DFT results

With r²SCAN, we obtain for ZrNbCAs (P-3m1) a minimum over directions of the r2SCAN phonon-limited resistivity ρ at 300 K of 20.38 μΩ-cm, a maximum-to-minimum directional resistivity ratio from the r²SCAN functional of 1.09, an electrical resistivity due to phonon scattering at 77 K, calculated with Ziman's formula and the r2SCAN functional of 1.95 μΩ-cm, a phonon-limited temperature coefficient of resistivity α (r2SCAN, 300 K) of 0.42 % per K, an electron transport lifetime τ$_{tr}$ at 300 K (Drude model, r2SCAN) of 24.2 fs and an unscreened plasma frequency ω$_{p}$ from the r²SCAN functional of 3.10 eV.